First-principles data

compound & case & method & remark & ⁶⁷Zn NQCC (C_Q) [MHz] & EFG asymmetry parameter η \\
\hline
amorphous InGaZnO4 & Zn atom (neighbours O at 1.93, 2.06, 2.11 and 2.44 Å; H at 1.71 Å; nearest metal Zn at 2.72 Å; 1.71 Å from the defect) at an O vacancy holding two H (charge 0; as two H on metals; the missing O was bonded to 2 In, 1 Ga and 1 Zn; nearest metals Ga at 2.1 Å, In at 2.2 Å, Zn at 2.3 Å, In at 2.5 Å and Zn at 3.2 Å) & HSE06 on r²SCAN geometries & such values missed their lab check; a learned potential made the glass & -14.8 & 0.46 \\